Computed values

formula, symmetry, case, theory, binding energy of a single interstitial Ne atom [eV], relaxation volume Ω_rel of an interstitial neon atom [Å3], total magnetic moment of the cell with one extra Ne atom relative to the pristine cell [μ_B]
CoAl₂, Fd-3m, interstitial Ne, r2SCAN, -4.82, 17.0, 0.00